Simulation summary

| Compound | Symmetry | Theory | K0 [GPa] |
|---|---|---|---|
| LiU₃O₈ | Amm2, orthorhombic | r2SCAN meta-GGA | 171 |